Simulation summary

Compound	Symmetry	Method	Remark	Cs2InCrCl6–Cs2InCrI6 mixing energy (Fm-3m endmembers as reference) [meV/atom]
CrInCs2I3Cl3	Fmm2	DFT (LDA)	doubtful: it includes the strain energy of another functional's geometry	23.66